Computed values

Formula  System  Theory  Remark  Result
otherwise Br-covered Si(001)-2×1  reaction SiH3CH3(g) → SiH2CH3* + H* (dissociative adsorption) at the two atoms of one dimer (bare Si and bare Si), 2.36 nm² cell  transition-state theory on HSE06-D3(BJ)//r2SCAN+rVV10 with a ωB97M-V cluster correction  r2SCAN+rVV10 missed its lab check on barriers  log10 of the gas-surface reaction rate in s⁻¹ per free site at a reactant gas pressure of 1 Torr and 400 °C 4.3; log10 of the gas-surface reaction rate in s⁻¹ per free site at a reactant gas pressure of 1 Torr and 600 °C 3.7; log10 of the gas-surface reaction rate in s⁻¹ per free site at a reactant gas pressure of 1 Torr and 800 °C 3.4; log10 of the gas-surface reaction rate in s⁻¹ per free site at a reactant gas pressure of 1 Torr and 1000 °C 3.2; log10[k(400 °C)/s⁻¹], starting from the adsorbed state 9.7; log10[k(600 °C)/s⁻¹], starting from the adsorbed state 10.4
α-cristobalite SiO2(101) with 4.9 single silanols per nm²  reaction O-MoCl4* + HCOOH → O-MoCl3(O2CH)* + HCl (co-reactant's ligand exchange; following O-H* + MoCl5 → O-MoCl4* + HCl; the grafted Mo is bonded to one O of the surface), 1.63 nm² cell  transition-state theory on r2SCAN+rVV10  this method missed its lab check on barriers; a lower path may exist  log10 of the gas-surface reaction rate in s⁻¹ per free site at a reactant gas pressure of 1 Torr and 100 °C 2.3; log10 of the gas-surface reaction rate in s⁻¹ per free site at a reactant gas pressure of 1 Torr and 200 °C 2.1; log10 of the gas-surface reaction rate in s⁻¹ per free site at a reactant gas pressure of 1 Torr and 300 °C 2.0; log10 of the gas-surface reaction rate in s⁻¹ per free site at a reactant gas pressure of 1 Torr and 400 °C 1.9; log10[k(100 °C)/s⁻¹], starting from the adsorbed state 2.8; log10[k(200 °C)/s⁻¹], starting from the adsorbed state 5.0